We ran r2SCAN on NiAs-type magnesium oxide (P63/mmc) and found that its crystal density is 3.552 g/cm3, its average distance from each atom to its closest neighbor is 2.114 angstrom, its a-axis lattice constant is 2.923 angstrom, its unit-cell parameter c is 5.092 angstrom and its mean O-site bond distance (CN = 6) is 2.114 angstrom. In the lab, MgO (Fm-3m) shows a density of 3.58 g/cm³ (Irtran 5).
When Ag2SnTe3 (silver tin telluride) (Imm2) is calculated with r2SCAN (remark: metallic, and in good metals electrons carry most of the heat; the lattice part leaves out scattering by electrons, so may be too high), the lowest zone-center optical phonon frequency (negative if imaginary) is 21.28 cm^-1, the mean κ_lat (T = 300 K) is 1.179 W/mK and the isotopically pure lattice thermal conductivity κ_pure at 300 K, averaged over x, y and z is 1.183 W/mK.
When V3S3SeTe2 (Cm) is calculated with rVV10, the net spin moment is 0.3 Bohr magnetons per atom.
When K4H2ClBr (P2/m) (at 6 GPa) is calculated with LDA, the calculated VBM–CBM gap is 3.8 eV.
We ran PBEsol on ordered Cd0.5Zn0.5S0.75Te0.25 (R3m) (-2% isotropic strain within the (0001) plane) (remark: without LO-TO splitting) and found that its ω_max(Γ) is 331 cm^-1.
When KCaBN2 (I-4m2) is calculated with HSE06, the V/N is 21 Å³ per atom.
When ordered YTe0.5S0.5 (R3m) is calculated with HISS (remark: doubtful: the average over energy may be far from the value at the Fermi level itself, and can even change the other way), the density of states within about 0.2 eV of the Fermi energy is 0.136 states/eV per atom.
We ran PBEsol on ordered MgBiAs0.5P0.5 (C2) and found that its E_f is -0.2 eV/atom.
When the Ta-Rh compound TaRh (P4/mmm) is calculated with MACE-MPA-0 (machine-learned potential), the Voigt–Reuss–Hill shear modulus is 71.32 GPa, the E_Hill is 194.0 GPa, the c11 is 370.8 GPa, the c12 is 151.1 GPa, the c13 is 163.4 GPa and the c33 is 384.2 GPa.
We ran WC on the Mo-Al-Cu compound MoAl2Cu (P4/mmm) and found that its V/N is 14 Å³ per atom.
We ran PET-MAD-S 1.6+D3(BJ) (machine-learned potential) on aluminum nitride (P42/mnm) (-2% isotropic strain within the (110) plane) and found that its E_strain is 12.59 meV per atom and its mean in-plane stress (negative in compression) is -9.680 GPa.
When ordered In0.2Al0.8As0.2Sb0.8 (R3m) ([11-20] axis strained uniaxially by -1.5%) is calculated with HSE03, the calculated direct gap E_g,dir is 0.312 eV.